hybrid DFT (HSE06) predicts that the point defect Cr_V in MoV3Ta2 in No. 166 (1 of 12 replaced) has an energy of substitution of 1.13 eV.
PET-OMAD-S (machine-learned potential) predicts that the point defect Sb_Ge (site 5 of 6) in Ge6C in No. 12 (1 of 24 replaced) has an energy of substitution of 0.78 eV.
hybrid DFT (HSE06) predicts that the point defect N_O (3-fold site) in AlLaGeO5 in No. 15 (1 of 20 replaced) (remark: doubtful: it includes the strain energy of another functional's geometry) has an energy of substitution of 5.47 eV.
PET-OMat-S (machine-learned potential) gives the point defect Sn_Sb (site 4 of 6) in ordered In0.625Al0.375Sb in No. 38 (1 of 16 replaced) an energy of substitution of 0.70 eV.
DFT-PBEsol gives the point defect Ga_Si in Mg2SiO4 in No. 164 (1 of 6 replaced) an energy of substitution of 5.64 eV.
DFT (r2SCAN) predicts that the point defect Pb_In (next to 2 As and 2 Sb) in Al3In3As4Sb2 in No. 8 (1 of 9 replaced) (remark: doubtful) has an energy of substitution of 1.26 eV.
r2SCAN+D4 gives the point defect Sb_Te (3-fold site) in BiTeO4 in No. 1 (1 of 8 replaced) an energy of substitution of 0.19 eV.
DFT (LDA) gives the point defect Cd_Al (site 1 of 3) in Al6CuPt in No. 47 (1 of 24 replaced) (remark: doubtful: it includes the strain energy of another functional's geometry) an energy of substitution of 0.64 eV.
DFT (r2SCAN) predicts that the point defect Pb_Sc in AlScO3 perovskite (1 of 8 replaced) has an energy of substitution of 8.35 eV.
DFT (LDA) predicts that the point defect P_O in La2OS2 in No. 72 (1 of 6 replaced) (remark: doubtful: it includes the strain energy of another functional's geometry) has an energy of substitution of 6.89 eV.
r2SCAN+rVV10 gives the point defect Hf_Ni in B20 NiSi in No. 198 (1 of 16 replaced) an energy of substitution of 0.88 eV.
MACE-MPA-0 (machine-learned potential) predicts that the point defect Cu_Ni in NiFeAs in No. 189 (1 of 9 replaced) (remark: not the ground state) has an energy of substitution of 0.78 eV.
r2SCAN+rVV10 predicts that the point defect Sn_B in Be2H4BNO3F2 in No. 146 (1 of 4 replaced) has an energy of substitution of 5.29 eV.
AM05 gives La substituting for Sr in SrPtPd2As in C2/m (1 in 6) (remark: doubtful: it includes the strain energy of another functional's geometry) an energy of substitution of -1.10 eV.
PET-MAD-S 1.6 (machine-learned potential) predicts that Cd substituting for Ag in PtAg2Cu3 in Pmmm (1 in 12) has an energy of substitution of -0.51 eV.
SOGGA predicts that the point defect Sn_Ge in Sc5Ge2Te2 in No. 64 (1 of 8 replaced) (remark: doubtful: it includes the strain energy of another functional's geometry) has an energy of substitution of 0.59 eV.